Calculated properties

Within r2SCAN, TiCo$_4$Rh in F$\bar{4}$3m, no. 216 is found to have a 3d orbital population per Ti atom (occupied states) of 2.9, an E$_F$-referenced center of mass of the occupied Ti 3d partial DOS of -2.29 eV, a 3d orbital population per Co atom (occupied states) of 7.7, an E$_F$-referenced center of mass of the occupied Co 3d partial DOS of -3.15 eV, a 4d orbital population per Rh atom (occupied states) of 8.4 and an E$_F$-referenced center of mass of the occupied Rh 4d partial DOS of -2.93 eV.

FeIr2 in I4/mmm was studied in r2SCAN, where its 3d orbital population per Fe atom (occupied states) equals 6.5, its E$_F$-referenced center of mass of the occupied Fe 3d partial DOS equals -3.60 eV, its 5d orbital population per Ir atom (occupied states) equals 7.9 and its E$_F$-referenced center of mass of the occupied Ir 5d partial DOS equals -3.74 eV.

Within r2SCAN, KTl(HF$_2$)$_2$ in I422, no. 97 is found to have a 3p orbital population per K atom (occupied states) of 6.0, an occupied K 3p band center relative to the valence band maximum of -11.60 eV, a 6s orbital population per Tl atom (occupied states) of 1.9, an occupied Tl 6s band center relative to the valence band maximum of -2.27 eV, a 6p orbital population per Tl atom (occupied states) of 0.4 and an occupied Tl 6p band center relative to the valence band maximum of -3.53 eV.

CaAg2TiF8 in P2/m was studied in r2SCAN, where its 4d orbital population per Ag atom (occupied states) equals 9.9, its occupied Ag 4d band center relative to the valence band maximum equals -0.97 eV, its 3d orbital population per Ti atom (occupied states) equals 1.7, its occupied Ti 3d band center relative to the valence band maximum equals -6.00 eV, its 2p orbital population per F atom (occupied states) equals 5.6 and its occupied F 2p band center relative to the valence band maximum equals -4.47 eV.

C14H8Br2N2O2Re in P-1 was studied in r²SCAN+rVV10, where its 2p orbital population per C atom (occupied states) equals 2.5, its occupied C 2p band center relative to the valence band maximum equals -5.90 eV, its 2p orbital population per O atom (occupied states) equals 4.4, its occupied O 2p band center relative to the valence band maximum equals -6.56 eV, its 4p orbital population per Br atom (occupied states) equals 5.4 and its occupied Br 4p band center relative to the valence band maximum equals -2.48 eV.

La$_2$Sc$_2$Mg$_{15}$ in R$\bar{3}$m, no. 166 was studied in r2SCAN, where its 5d orbital population per La atom (occupied states) equals 2.9, its E$_F$-referenced center of mass of the occupied La 5d partial DOS equals -1.17 eV, its 4f orbital population per La atom (occupied states) equals 0.1, its E$_F$-referenced center of mass of the occupied La 4f partial DOS equals -0.73 eV, its 3d orbital population per Sc atom (occupied states) equals 2.0 and its E$_F$-referenced center of mass of the occupied Sc 3d partial DOS equals -0.93 eV.

Within r2SCAN, full-Heusler Ni$_2$HfSn in Fm$\bar{3}$m, no. 225 is found to have a 3d orbital population per Ni atom (occupied states) of 8.9, an E$_F$-referenced center of mass of the occupied Ni 3d partial DOS of -2.08 eV, a 5d orbital population per Hf atom (occupied states) of 3.3, an E$_F$-referenced center of mass of the occupied Hf 5d partial DOS of -3.08 eV, a 5s orbital population per Sn atom (occupied states) of 1.3 and an E$_F$-referenced center of mass of the occupied Sn 5s partial DOS of -8.96 eV.

Cs3UF8 in P6_3mc, #186 was studied in r²SCAN+U, where its 5p orbital population per Cs atom (occupied states) equals 5.9, its occupied Cs 5p band center relative to the valence band maximum equals -5.88 eV, its 6d orbital population per U atom (occupied states) equals 1.3, its occupied U 6d band center relative to the valence band maximum equals -4.59 eV, its 5f orbital population per U atom (occupied states) equals 2.3 and its occupied U 5f band center relative to the valence band maximum equals -2.29 eV.